Calculated properties

With HISS, we obtain for silicon-site copper in zinc-blende SiGe (ordered alloy, total magnetic moment 0 μB for q = -1 and 1 μB for q = -2) (remark: the spin is unsure; such values missed their lab check) a relaxation energy (charge -1, from the geometry of charge -2) of 0.10 eV, a Huang Rhys factor (charge -1, from the geometry of charge -2) of 5.9, an effective phonon energy (charge -1, along the -1/-2 configuration coordinate) of 17 meV, a relaxation energy (charge -2, from the geometry of charge -1) of 0.10 eV, a Huang Rhys factor (charge -2, from the geometry of charge -1) of 5.9 and an effective phonon energy (charge -2, along the -1/-2 configuration coordinate) of 16 meV.

With LAK on r²SCAN geometries, we obtain for an O atom (bonded to 2 Ga and 2 Zn; to 1 Ga and 2 Zn without the defect; 2.93 Å from the defect) at an O vacancy (charge 0; the missing O was bonded to 3 Ga; nearest metals Ga at 1.6 Å, Ga at 1.7 Å, Ga at 2.4 Å, Zn at 3.0 Å and Zn at 3.4 Å) in amorphous GaZnO_x (Ga/Zn = 1/1) (remark: such values missed their lab check; a learned potential made the glass) a quadrupole coupling C_Q of ¹⁷O of -1.98 MHz.

Calculations on the complex formed by hafnium-site magnesium and hafnium-site scandium in monoclinic hafnium(IV) oxide (energetically preferred configuration in each charge state) with r2SCAN (remark: its two charges lie on unlike sites or axes; not checked against measurements) yield a transition level above valence band (0/-1) of 0.35 eV, a pressure coefficient of the transition level's height above the valence band (0/-1) of -2 meV/GPa and a pressure coefficient of the transition level's depth below the conduction band (0/-1) of 7 meV/GPa.

Calculations on the reaction PtF₄* → PtF₃* + F* on Si-terminated PtSi(011) (axes b < a < c) precovered with 12.7 Pt per nm² (in-plane cell area 1.58 nm²) with r²SCAN+rVV10//rev-vdW-DF2 (remark: the same calculation in rev-vdW-DF2 missed its lab check on clean surfaces' barriers; the layer has a lower arrangement that the search missed; the surface itself rearranges; counts from the reactant's rearranged layer; the top may be too high, as its layer is in a higher form than the reactant's; the layer is metastable) yield an energy of the transition state less that on the clean surface, both relative to the gas of 1.75 eV.

Calculations on gaseous CoCl(OH) (name: chloro(hydroxo)cobalt) with G0W0@ωB97X-D3(BJ)//ωB97X-D3(BJ) (remark: not checked against measurements) yield a binding energy of occupied level 1 (counted from the highest, with levels of like energy grouped) of 10.5 eV, a binding energy of occupied level 2 (counted from the highest, with levels of like energy grouped) of 11.3 eV, a binding energy of occupied level 3 (counted from the highest, with levels of like energy grouped) of 11.6 eV, a binding energy of occupied level 4 (counted from the highest, with levels of like energy grouped) of 11.7 eV, a binding energy of occupied level 5 (counted from the highest, with levels of like energy grouped) of 11.9 eV and a binding energy of occupied level 6 (counted from the highest, with levels of like energy grouped) of 12.0 eV.

Calculations on the reaction O-H* + TiCp(OMe)3 → O-Ti(C5H5)(OMe)2* + MeOH (first ligand exchange) on α-cristobalite SiO2(101) with 4.9 single silanols per nm² (1.63 nm² cell) with HSE06-D3(BJ)//r²SCAN+rVV10 (remark: r2SCAN+rVV10 missed its lab check on barriers) yield an activation barrier (from the adsorbed state) of 0.59 eV, a transition-state energy (relative to the separated reactants) of -0.80 eV, a reverse barrier (from the adsorbed products) of 0.74 eV and an overall barrier (largest rise from any state to a later one, desorption included) of 0.61 eV.

With optB86b-vdW on r²SCAN geometries, we obtain for Au migration by the vacancy mechanism in RhAl [Pm-3m] (on Rh's site, paired with a vacancy of Rh) (remark: the same calculation in r2SCAN missed its lab check; an upper bound) an activation energy of diffusion at a fixed vacancy concentration of 3.02 eV.

With PBEsol, we obtain for diffusion of the pair of substitutional P and a vacancy on Si sites along the (112)[1-10] symmetric tilt grain boundary in C11b MoSi2 (remark: not checked against measurements) a migration barrier (along [1-10]) of 1.90 eV, a migration barrier (along [11-1]) of 2.59 eV, a migration barrier in the easiest direction minus the bulk's of 1.07 eV and a migration barrier in the easiest direction minus the bulk's, plus the segregation energy of -1.01 eV.

Calculations on the 10 O atoms (those within 4 Å of the defect) at an O vacancy (charge +2; the missing O was bonded to 4 In; nearest metals In at 2.1 Å, In at 2.2 Å, In at 2.5 Å, In at 2.6 Å and Zn at 3.4 Å) in amorphous In-Ga-Zn oxide (In:Ga:Zn = 10:1:1) with r2SCAN (remark: not checked against measurements; a learned potential made the glass; without the cell's charged background, about 0.2 eV higher per unit of positive charge) yield a mean initial-state O 1s binding-energy shift (relative to the same atoms without the defect) of 0.23 eV.

With r²SCAN with HSE06 band edges, we obtain for Co on In's site in ZnInGaO4 [R3m] (remark: this method missed its lab check on levels) a zero phonon line (electron capture at charge +1) of 1.87 eV, a relaxation energy (electron capture at charge +1) of 0.58 eV, a mean phonon energy (electron capture at charge +1) of 62 meV, a lower bound on the Huang Rhys factor (electron capture at charge +1) of 9.5, a classical barrier to nonradiative capture (electron capture at charge +1) of 0.71 eV and an emission width at 300 K (electron capture at charge +1) of 0.49 eV.

Calculations on an O atom (bonded to 4 In; 3.19 Å from the defect) at an O vacancy with one H 3.7 Å away (charge -1; as H on metal; the missing O was bonded to 3 In; the metals nearest to the vacant site are In at 1.9 Å, In at 2.0 Å, In at 2.4 Å, In at 2.7 Å and Zn at 4.0 Å) in amorphous InZnO_x (In/Zn = 5/1) with HSE06 on r²SCAN geometries (remark: such values missed their lab check; a learned potential made the glass; the structure isn't a minimum in HSE06; it may ionize in a larger cell; metals trap two of the electrons, and in HSE06 such forms are almost never as stable as charge +1; the sign means little, as η is near 1) yield a quadrupole coupling C_Q of ¹⁷O of -2.31 MHz.

Calculations on the complex formed by oxygen-site fluorine and magnesium-site gallium in rock-salt magnesium monoxide (charge +1, spin 1/2, about C4v symmetry, nucleus: F with 5 Mg at 1.95 to 2.21 Å, part of the defect, 2.55 Å from the atom with the most spin) with r²SCAN on HSE06 geometries (remark: this charge is never the stable one) yield a net spin on the atom (in its Voronoi cell) of 0.091 electrons.

Calculations on N₂O* dissociation to NO* and N* on the Mo(110) surface at a Cp precoverage of 2.3 nm⁻² (in-plane cell area 1.75 nm²) with rev-vdW-DF2 (remark: this method missed its lab check on clean surfaces' barriers; an adsorbed state may be short-lived; it may split as it lands) yield an activation barrier from the adsorbed reactant of 0.45 eV.

With DD-r²SCAN, we obtain for Sb on Ga's site in zinc-blende GaP [F-43m] (net spin 0 μB at charge 0 and 1 μB at charge -1) (remark: such values missed their lab check) a relaxation energy (charge 0, from the geometry of charge -1) of 0.31 eV, a Huang Rhys factor (charge 0, from the geometry of charge -1) of 20, an effective phonon energy (charge 0, along the 0/-1 configuration coordinate) of 15 meV, an effective phonon energy (charge -1, along the 0/-1 configuration coordinate) of 10 meV and an emission width at 0 K (hole capture at charge -1) of 0.11 eV.

Calculations on the first TS of the aqueous Si(OH)₂F-OSi(OH)₃ + H₃PO₄ reaction (Si-O bond breaking, cluster model of SiO₂) (no further explicit waters, etchant at 1 mol/L, associative path; at this point: Si-O forms) with ωB97M-V/SMD//B3LYP-D4 yield a Si-O Wiberg bond order (bond to the leaving group) of 0.69, an intrinsic atomic orbital charge on the central Si of 1.96 e, an intrinsic atomic orbital charge on the leaving O of -1.02 e and a Si-O Wiberg bond order (forming bond) of 0.27.

Calculations on a C atom (in C4H10Al; bonded to 2 H, C and Al; one of 2 alike) of the adsorbed product of the step AlEt3 → AlEt2* + Et* on bare TiN (100) substrate (θ = 0.86 nm⁻²) with r²SCAN ΔSCF on r²SCAN+rVV10 geometries (remark: not checked against measurements; the product may have lower forms) yield a core-level C 1s binding-energy shift (relative to C bonded to 2 H, C and Al in gaseous AlEt3, after adding the adsorbate-free surface's work function) of -2.28 eV, an initial-state part of the C 1s shift (relative to C bonded to 2 H, C and Al in gaseous AlEt3, after adding the adsorbate-free surface's work function) of -0.07 eV and a final-state (screening) part of the C 1s shift (relative to C bonded to 2 H, C and Al in gaseous AlEt3, after adding the adsorbate-free surface's work function) of -2.21 eV.